Task: estimate the r2SCAN+rVV10 result for a single Ru adatom on Ta(110) with Sb in a quarter of its top layer (remark: probably depends on the cell's size; the added element's arrangement is assumed).
Answer: closest Ta separation at the diffusion saddle point (lowest-barrier hop) 2.29 Å, height h at the TS of the most favorable hop, above the top atom of the clean surface 1.16 Å, Bader charge at the saddle point of the lowest-barrier hop -0.69 e and magnitude of the adatom's Hirshfeld spin moment at the transition state of the lowest-barrier hop 0.26 μ_B